Computed values

V_O with 2 added F near the a-SiO₂/a-InGaZnO₄ interface, 5.6 Å into the a-SiO₂ from interface 1 by r2SCAN (remark: one site in one model; not checked against measurements) -> reaction energy for defect passivation using F₂ molecules as source or sink of atoms, Fermi level at the middle of the amorphous InGaZnO₄ band gap (exothermic negative) -5.18 eV, passivation energy by reaction with 2 HF molecules and release of H₂, negative if exothermic, Fermi level at midgap of amorphous InGaZnO₄ 0.46 eV
an O vacancy with added F near the interface of amorphous Al2O3 on amorphous InGaZnO4, 0.2 Å into the amorphous InGaZnO4 from interface 1 by HISS (remark: one site in one model; a lower structure may be missing; not checked against measurements) -> reaction energy for defect passivation using F₂ molecules as source or sink of atoms, Fermi level at the middle of the amorphous InGaZnO₄ band gap (exothermic negative) -3.34 eV, ΔE_pass for HF → passivated defect + 1/2 H₂, E_F at midgap of a-InGaZnO₄ (negative = exothermic) -0.30 eV
(001) silicon with a SiO₂ overlayer, Si dangling bond (backed by three Si, a model of the Pb1 centre) with added F near the interface, located in Si, interface 2 at a distance of 0.7 Å by HISS (remark: one site in one model; the site was built around H, so may be tight; a lower structure may be missing; not checked against measurements) -> ΔE_rxn for passivation (ref. molecular F₂, E_F at Si midgap, neg. = exothermic) -5.09 eV, ΔE_pass (from HF, 1/2 H₂ released, E_F at Si midgap, negative if exothermic) -2.05 eV
an O vacancy with added F near the interface of amorphous Al2O3 on amorphous InGaZn4O7, 1.0 Å into the amorphous InGaZn4O7 from interface 1 by HISS (remark: one site in one model; a lower structure may be missing; not checked against measurements) -> reaction energy for defect passivation using F₂ molecules as source or sink of atoms, Fermi level at the middle of the amorphous InGaZn₄O₇ band gap (exothermic negative) -3.73 eV, ΔE_pass for HF → passivated defect + 1/2 H₂, E_F at midgap of a-InGaZn₄O₇ (negative = exothermic) -0.69 eV
an O vacancy with added F near the interface of amorphous HfO2 on amorphous InGaZnO4, 6.3 Å into the amorphous InGaZnO4 from interface 1 by r2SCAN (remark: one site in one model; a nearby site is lower; a lower state of another sort isn't counted; a lower structure may be missing; not checked against measurements) -> reaction energy for defect passivation using F₂ molecules as source or sink of atoms, Fermi level at the middle of the amorphous InGaZnO₄ band gap (exothermic negative) -3.71 eV, ΔE_pass for HF → passivated defect + 1/2 H₂, E_F at midgap of a-InGaZnO₄ (negative = exothermic) -0.89 eV